Formula & Symmetry & System & Method & Remark & Result \\
\hline
rhombohedral InGaZnO4 (R3m) with Nb substituting for 25% of the Zn (3.1×10²¹ dopants per cm³) & - & host crystal with unmixed Ga and Zn layers at its undoped r2SCAN lattice constants, regularly spaced neutral dopants, without spin-orbit effects & HSE06 on r2SCAN geometries & this method missed its lab check & theoretical change in the band gap (undoped host with as many electrons in jellium) -0.244 eV; rise of the absorption edge (undoped host with as many electrons in jellium) 1.878 eV; optical effective mass (undoped host with as many electrons in jellium) 0.610 m_e; unscreened plasma energy (undoped host with as many electrons in jellium) 2.63 eV \\
Co(iPr-dad)2 adsorbed on Al/Co-terminated CoAl(110) & - & iPr-dad: 1,4-diisopropyl-1,4-diazabutadiene & detailed balance with unit sticking on optB88-vdW//rev-vdW-DF2 & the same calculation in rev-vdW-DF2 missed its lab check on binding energies & log10 of the desorption rate constant in s⁻¹ (200 °C) 0.8; log10 of the desorption rate constant in s⁻¹ (300 °C) 4.7; log10 of the desorption rate constant in s⁻¹ (400 °C) 7.4 \\
hydroxylated m-ZrO2(-111) with 4.5 bridging OH/nm² & - & MoCl5 adsorbed, 1.33 nm² surface unit cell, gas-phase pressure of 10 Pa & transition-state theory on r2SCAN+rVV10 & not checked against measurements; includes a rearrangement of the surface & log10 of the equilibrium fractional coverage by the intact molecule, ignoring reactions (250 °C) 0.0 \\
an extra Cu atom in hydrogenated amorphous silicon carbonitride (SiCN:H) with 39% H & - & charge 0, mean over cells' lowest sites & r2SCAN+rVV10 on r2SCAN geometries & not checked against measurements; the glass is a bond-switching model & solution energy (against bulk Cu) 1.95 eV; solution energy (against a free Cu atom) -2.19 eV \\
amorphous SiO2 with 4.1×10¹⁴ OH/cm² & - & reaction O-H* + CCTBA → O-Co2(CO)6(C6H10·H)* (CCTBA = dicobalt hexacarbonyl tert-butylacetylene), slab cell with a surface area of 1.45 nm² & HSE06-D3(BJ)//r2SCAN+rVV10 & r2SCAN+rVV10 missed its lab check on barriers; one patch of a glass that a learned potential made; the reference surface relaxed to a lower form; the slab has a lower form & transition-state energy (relative to the separated reactants) 0.16 eV \\
Mg adatom on a free-standing 1H-MoSe2 monolayer with a V_Se2 column vacancy (top and bottom Se of the same column missing) & - & - & HSE06+rVV10 on r2SCAN+rVV10 geometries & the same calculation in r2SCAN+rVV10 missed its lab check & binding energy (at its deepest site, against the free atom, positive if bound) 1.64 eV; energy relative to the free atom (at the transition state for passing through) 0.14 eV; energy relative to an adatom on the pristine sheet (at its deepest site) -1.25 eV; energy relative to an adatom on the pristine sheet (at the transition state for passing through) 0.53 eV \\
gas-phase dissociative electron attachment e⁻ + InMeF2 → InF2 + CH3⁻ & - & - & r2SCAN-D4//ωB97X-D3(BJ) & not checked against measurements & thermochemical threshold energy at 0 K 2.57 eV \\
Ti(HN(CH3)2)(N(CH3)2)(NH2) adsorbed on N/Ti-terminated TiN(100) & - & - & r2SCAN+rVV10//rev-vdW-DF2 & the same calculation in rev-vdW-DF2 missed its lab check & formation energy (against Ti(s), CH4(g), NH3(g) and H2(g)) 0.90 eV \\
the reaction AlH3(N(CH3)3)(g) + MoO2I2(g) → Mo(s) + 1/2 AlI3(g) + 1/2 AlI(g) + HCN(g) + 2 CO(g) + 11/2 H2(g) & - & - & CCSD(T) with measured sublimation enthalpies & - & reaction enthalpy at 298 K 2.81 eV \\
elemental silicon & Fd-3m & Si PKA, single 15.7 eV recoil event, 4 Si nearest neighbours, 144-atom supercell at 0 K, initial velocity ~3° from [100] and 52° from the vector to one of those neighbours, aimed to miss the Si atom 1.4 Å ahead by 1.9 Å & r2SCAN molecular dynamics & - & distance of the struck atom from its site (at 3.26 fs) 0.34 Å; distance of the struck atom from its site (at 5.51 fs) 0.56 Å; distance of the struck atom from its site (at 7.86 fs) 0.78 Å; distance of the struck atom from its site (at 11.67 fs) 1.11 Å; distance of the struck atom from its site (at 17.34 fs) 1.56 Å; distance of the struck atom from its site (at 24.99 fs) 2.12 Å \\
oxygen-vacancy–nitrogen complex near the interface of an amorphous Al2O3 film on amorphous InGaZn4O7 & - & 0.2 Å from interface 2 on the amorphous InGaZn4O7 side & HSE06 hybrid DFT & one site in one model; this method missed its lab check & isotropic N-14 hyperfine coupling of the atom with the most spin (charge state 0) 26.7 MHz \\
tungsten monocarbide & P-6m2 & silver at the tungsten position (Ag_{W}) & r2SCAN meta-GGA & not checked against measurements & solution energy (against bulk Ag and bulk W) 5.84 eV \\
tetragonal (P42/nmc) ZrO2:Bi with Bi at a cation-site fraction of 6.25% and compensating V_O at an O-site fraction of 1.56% & - & 0 GPa, Zr30Bi2O63 quasirandom supercell, single configuration & DFT-LDA & the same calculation in r2SCAN+rVV10 missed its lab check & mean static permittivity (at fixed strain) 41.0; lowest principal static permittivity (at fixed strain) 23.0; middle principal static permittivity (at fixed strain) 46.7; highest principal static permittivity (at fixed strain) 53.2 \\
gaseous MoF3Cl2⁻ & - & triplet, anion of: dichlorotrifluoromolybdenum & ωB97X-D3(BJ) & - & lowest Hirshfeld spin population on one F atom 0.05; highest Hirshfeld spin population on one F atom 0.11; lowest Hirshfeld spin population on one Cl atom 0.05; highest Hirshfeld spin population on one Cl atom 0.10 \\
the gas-phase ion-pair formation e⁻ + SiCl(NMe2) → SiCl⁺ + NMe2⁻ + e⁻ & - & - & B2GP-PLYP-D3(BJ)//ωB97X-D3(BJ) & not checked against measurements & thermochemical threshold energy at 0 K 10.87 eV \\
a-Ga-Zn-O (cation ratio Ga:Zn = 1:5) & - & Ga atom (bonded to 4 O; to 5 O without the defect; 2.40 Å from the defect) at an O vacancy (charge +2; the missing O was bonded to 1 Ga and 3 Zn; nearest metals Zn at 2.1 Å, Zn at 2.2 Å, Zn at 2.3 Å, Ga at 2.4 Å and Zn at 3.5 Å) & LAK on r2SCAN geometries & such values missed their lab check; a learned potential made the glass; includes a lasting rearrangement of the glass; the sign means little, as η is near 1 & quadrupole coupling C_Q of ⁷¹Ga 12.7 MHz \\
amorphous Al2O3 with 7.2×10¹⁴ OH/cm² & - & reaction [C6H6N]* + Mo(C6H6)2 → [C6H6N]Mo(C6H6)* + C6H6 at a full inhibitor layer of aniline (bound by aniline + OH* → C6H6N* + H2O; 4.5 per nm²), 1.11 nm² surface unit cell, gas-phase pressure of 10 Pa & transition-state theory on HSE06-D3(BJ)//r2SCAN+rVV10 & not checked against measurements; one patch of a glass that a learned potential made; the slab has a lower form; with estimated vibrations & Arrhenius activation energy of desorption of the gaseous product (250 °C) 0.25 eV; log10 of the rate constant of desorption of the gaseous product in s⁻¹ (250 °C) 12.7 \\
gas-phase dissociative ionization e⁻ + WO2(OMe) → WO2⁺ + OCH3 + 2 e⁻ & - & - & r2SCAN-D4//ωB97X-D3(BJ) & not checked against measurements & thermochemical threshold energy at 0 K 13.53 eV \\
gas-phase reaction Ru(cyclo[CHCHCHCHN])(EtCp) + Si(OH)4 → Ru(OSi(OH)3)(EtCp) + cyclo[CHCHCHCHNH] & - & second reactant: a molecular model of a silanol, in a model with no Si-H; surface modeled: silica & r2SCAN-D4//ωB97X-D3(BJ) & not checked against measurements; the saddle lies below the separated products & activation enthalpy at 298 K (from separated reactants, singlet path) 65.6 kJ/mol \\
CH2CC* dissociation into CH2* + C2* on the nitrogen-terminated (10-11) surface of ε-TaN & - & - & harmonic transition-state theory on rev-vdW-DF2 & this method missed its lab check on barriers & log10 of the forward rate constant in s⁻¹ (200 °C) -1.4; log10 of the forward rate constant in s⁻¹ (300 °C) 1.2; log10 of the forward rate constant in s⁻¹ (400 °C) 3.0; log10 of the backward rate constant in s⁻¹ (300 °C, per site at unit coverages) 0.1 \\
B2 TiRe & - & after r2SCAN structural relaxation & GGA-PBEsol & - & ballistic conductance per area (across the (001) plane) 1.22 ×10¹⁵ S/m²; ballistic conductance per area (across the (110) plane) 1.18 ×10¹⁵ S/m²; ballistic conductance per area (across the (111) plane) 1.19 ×10¹⁵ S/m² \\
elemental ruthenium & Fm-3m & interstitial boron at an intrinsic stacking fault on the (111) plane & r2SCAN (VASP) & - & Bader charge of B (on the lowest site in the fault) 0.0 e; shortest B-Ru distance (on the lowest site in the fault) 2.004 Å; Bader charge of B (far from the fault) 0.0 e; shortest B-Ru distance (far from the fault) 2.050 Å; relaxation volume (far from the fault) 8.6 Å³ \\
glassy Si3N4 & - & reaction Si-N + H2 → Si-H + H-N of one molecule with one Si-N bond, minimum from a search over such bonds & r2SCAN+rVV10 & this method missed its lab check on reaction energies; a learned potential made the glass; the attacked bond doesn't fully break & reaction energy (from the free gas and the empty glass, negative if favourable) -0.38 eV \\
C-for-S substitution in suspended single-layer GeS with puckered (phosphorene-like) structure & - & - & r2SCAN+rVV10 & a lower bound, as the guest's own compounds aren't counted; not checked against measurements & formation energy when neutral (Ge-rich, with C from graphite) 3.66 eV; formation energy when neutral (S-rich, with C from graphite) 3.99 eV \\